Computed values

Within r²SCAN, the (101) face of Pd5Pb3 (space group Pmmn, orthorhombic) is found to have a surface energy per unit area of 0.8 J/m2.
The (121) face of Y2AlSi2 (space group Immm, orthorhombic) was studied in r²SCAN, where its surface energy per unit area equals 1.2 J/m2.
The (100) surface of Pb7CuTi15NbO40 (space group Cm) was studied in r²SCAN (remark: may be polar), where its surface energy per unit area equals 0.5 J/m2.
Within r²SCAN+rVV10, the (001) face of GdBi5MnGe5Te15 (space group Cm, monoclinic) is found to have a surface energy per unit area of 0.1 J/m2.
Within r²SCAN, the (0001) face of Zr5C3S2 (space group R-3m, rhombohedral) is found to have a surface energy per unit area of 1.7 J/m2.
Within r²SCAN, the (0001) face of In3Hf6N4 (space group R3m, rhombohedral) is found to have a surface energy per unit area of 0.4 J/m2.
Within r²SCAN+rVV10, the (112) face of thallium(I) trithiocarbonate (Tl2CS3) (space group Cmcm, orthorhombic) is found to have a surface energy per unit area of 0.2 J/m2.
Within GGA-PBEsol, the (001) surface of BaCoGa6 (space group P4/mmm) (no spin) is found to have a surface energy per unit area of 1.0 J/m2.